First-principles data

Crystal, Space group, System, Method, Remark, Result
BN, F-43m, "Si on B's site next to a vacancy of B, charge +1, spin 3/2, about Cs symmetry, nucleus: N with 2 B at 1.52 Å and 1 Si at 1.65 Å, 2.6 Å from the atom with the most spin", HSE06, -, net p spin on the atom (in its PAW sphere) 0.222 electrons
bare (101)-oriented anatase TiO2 substrate, -, "ordered monolayer of the carboxylic acid C13H23F3O2 (R-COOH → RCOO* + H*, R = 12,12,12-trifluorododecyl, H* on a surface anion), 3.88 molecules/nm², 3 per cell", BEEF-vdW on rev-vdW-DF2 geometries, "this kind of calculation missed its lab check; such changes were mostly too negative; protons moved, so the layer isn't quite the equation's product", "change in work function on coating (the step in the vacuum level, with no band bending) -0.21 eV"
H interstitial close to the Ge(001)/HfO2 interface, -, "1.4 Å into the amorphous HfO2 from interface 2, the lower (001) face of Ge against HfO2, bonded to 1 O at charge +1, bonded to 2 Hf at charge -1", HSE06, one site in one model; shallow levels aren't counted, stable charge across the gap of Ge 1 e
AlN, -, "sulfur–silicon complex (S_N–Si_Al), charge +1, spin 1/2, about Cs symmetry, nucleus: Al with 4 N at 1.87 to 1.90 Å, 4.94 Å from the atom with the most spin, mean of 2 alike", r2SCAN on HSE06 geometries, the isotropic part lacks core polarization, isotropic ²⁷Al hyperfine coupling a 24.1 MHz; axial ²⁷Al hyperfine coupling b (A∥ = a + 2b) 1.21 MHz
TiN(111) with a complete O monolayer in place of the next N and H on 33% of the O sites, -, "reaction O-H* + WF6 → O-WF5* + HF (first ligand exchange), surface supercell of 0.93 nm²", r2SCAN+rVV10, -, Bader charge of the reacting H atom at the transition state 0.73 e; Bader charge of the reacting W atom at the transition state 3.13 e; Bader charge of the reacting F atom at the transition state -0.75 e
α-Al2O3, R-3c, "Y on Al's site next to Y on Al's site, in its lowest form at each charge", HSE06, the supercell may bias an open shell's anisotropy; not checked against measurements, "lowest principal value of the elastic dipole (positive if it expands the crystal) (charge -1, Fermi level at the valence band top) 29.4 eV; middle principal value of the elastic dipole (positive if it expands the crystal) (charge -1, Fermi level at the valence band top) 51.6 eV; highest principal value of the elastic dipole (positive if it expands the crystal) (charge -1, Fermi level at the valence band top) 60.1 eV"
amorphous indium-zinc oxide (5:1 In:Zn), -, "In atom (bonded to 5 O; 3.36 Å from the defect) at an O vacancy with one H 2.8 Å away (charge -1; as H on metal; the missing O was bonded to 3 In; the metals nearest to the vacant site are In at 1.5 Å, In at 1.9 Å, In at 2.3 Å, In at 2.8 Å and In at 3.4 Å)", LAK on r2SCAN geometries, "such values missed their lab check, which had only other elements; a learned potential made the glass; metals trap two of the electrons, and in HSE06 such forms are almost never as stable as charge +1; the sign means little, as η is near 1", quadrupole coupling C_Q of ¹¹⁵In 99 MHz
rutile GeO2, -, "platinum-for-germanium substitution, charge +1, spin 1/2, about D2h symmetry", r2SCAN on HSE06 geometries, -, net spin on all the Ge atoms -0.02 electrons; net spin on all the O atoms 0.65 electrons; net spin on all the Pt atoms 0.37 electrons